{"formula": "triclinic TlInCl₄Br₂", "sg": "P1, no. 1", "xc": "B1WC", "remark": "doubtful: it includes the strain energy of another functional's geometry", "ΔH_mix relative to TlCl₂Br (Cm) and InCl₂Br (Cm) [meV per atom]": -0.141}